DFT results

## triclinic K4ZnO3 [P-1]
r2SCAN meta-GGA results
elastic constant (C44): 14.9 GPa
elastic constant (C55): 17.6 GPa
elastic constant (C66): 9.3 GPa
elastic constant (C14): -1.1 GPa
elastic constant (C15): 2.4 GPa
elastic constant (C16): 0.2 GPa

## tetragonal Rb2Hg2SnI4 [I4/mmm]
r²SCAN+rVV10 results
states at Fermi level with spin-orbit coupling: 0.07 per eV per atom

## monoclinic Pb3Fe2(PO4)4 [P2_1/c]
r²SCAN+U results
mean spins with what they induce (Fe): 5 μB

## orthorhombic LaPdSn3 [Cmmm]
r2SCAN meta-GGA results
states at the Fermi level per eV per atom of its element (La 5d): 0.52
states at the Fermi level per eV per atom of its element (La 4f): 0.071
states at the Fermi level per eV per atom of its element (Pd 4d): 0.13
states at the Fermi level per eV per atom of its element (Sn 5s): 0.027
states at the Fermi level per eV per atom of its element (Sn 5p): 0.18

## monoclinic TbWN3 [P2_1/m]
r²SCAN shifted to the HSE06 gap results
remark: 4f levels left out
onset of direct absorption at 1 per μm: 2.90 eV
computed onset above band gap: 0.13 eV
onset of direct absorption at 10 per μm: 3.24 eV
direct absorption at 589 nm: 0.00 per μm
efficiency of an ideal solar cell 0.5 μm thick by direct absorption: 5.4 %

## orthorhombic NbCrFe [Amm2]
r2SCAN meta-GGA results
shear modulus: 74.7 GPa
Young's modulus: 197 GPa
Poisson ratio: 0.32
density: 8.11 g/cm³
hydrostatic bulk modulus: 177 GPa
universal anisotropy index: 0.09

## ZnIn14Sn [P4/mmm]
r2SCAN meta-GGA results
electrons per atom (filled shells, Zn 3d): 10
band centre from the Fermi level (filled shells, Zn 3d): -7.38 eV
electrons per atom (filled shells, In 5s): 1.3
band centre from the Fermi level (filled shells, In 5s): -4.49 eV
electrons per atom (filled shells, In 5p): 1.7
band centre from the Fermi level (filled shells, In 5p): -3.66 eV

## PdTe2O5 [C2/c]
r²SCAN+rVV10 results
mean Bader basin volume (Pd): 17.1 Å³
mean Bader basin volume (Te): 16.6 Å³
mean Bader basin volume (O): 13.2 Å³

## orthorhombic Cs2Ni3S4 [Fmmm]
r2SCAN meta-GGA results
volume: 24.6 Å³/atom

## monoclinic La4Ni2Cu [Cc]
r2SCAN meta-GGA results
mean Bader charge (La): 1.02 e
mean Bader charge (Ni): -1.46 e
mean Bader charge (Cu): -1.15 e

## orthorhombic Hf2Ni2Ga [Cmmm]
r2SCAN meta-GGA results
absorption of a small sphere in water (400 to 700 nm): 15 μm²/μm³
absorption of a small sphere in water (700 to 1350 nm): 5.1 μm²/μm³

## monoclinic VFe2Ni6 [C2/m]
r2SCAN meta-GGA results
resistivity times mean free path along worst axis: 16.6 ×10⁻¹⁶ Ω m²
spin polarisation of current: 38 %

## CaPtGe [P21/c]
r2SCAN meta-GGA results
width of hyperbolic range: 0.00 eV
mean interband ε2 from 800 to 2500 nm: 26

## cubic TiCoIrGa [F-43m]
r2SCAN meta-GGA results
shear modulus: 88.5 GPa
Young's modulus: 233 GPa
Poisson ratio: 0.32
density: 11.3 g/cm³
hydrostatic bulk modulus: 211 GPa
universal anisotropy index: 0.83

## Nb5Ir4Au [P4/mmm]
r2SCAN meta-GGA results
electrons per atom (filled shells, Nb 4d): 4.2
band centre from the Fermi level (filled shells, Nb 4d): -2.60 eV
electrons per atom (filled shells, Ir 5d): 7.9
band centre from the Fermi level (filled shells, Ir 5d): -3.27 eV
electrons per atom (filled shells, Au 5d): 9.5
band centre from the Fermi level (filled shells, Au 5d): -5.33 eV

## monoclinic VMo3Rh6 [P2_1/m]
r2SCAN meta-GGA results
states at the Fermi level: 0.68 per eV per atom